| compound | system | theory | remark | change in the ferromagnetic slab's spin moment on coating [μB per molecule] |
|---|---|---|---|---|
| pristine Co(0001) | ordered monolayer of the thiol C2H6S (R-SH → RS* + ½ H2, R = ethyl), areal density 4.76 nm⁻², 1-molecule supercell | optB88-vdW on rev-vdW-DF2 geometries | not checked against measurements; uncertain by about 0.2 μB | -0.6 |